Calculated properties

r²SCAN molecular dynamics predicts that one impact of a neutral 50 eV Ar atom on α-cristobalite SiO2(101) with 4.9 F per nm² (incident along the normal, aimed at a point 0.1 Å from the highest Si atom, on a line that passes 0.72 Å from F 1.3 Å above the top and 0.10 Å from Si 0.1 Å below the top, slab at 0 K) (remark: one trajectory, not a mean) has a highest recoil energy among the slab's fluorine atoms of 23.04 eV.
r²SCAN molecular dynamics gives one impact of a neutral 50 eV Ar atom on rearranged form of amorphous Si3N4 with F and NH (incident along the normal, on a line that passes 0.33 Å from H 1.0 Å below the top and 0.78 Å from N 1.8 Å below the top, slab at 0 K) (remark: one trajectory, not a mean; a learned potential made the glass) a highest recoil energy among the slab's fluorine atoms of 1.99 eV and a highest recoil energy among the slab's hydrogen atoms of 4.59 eV.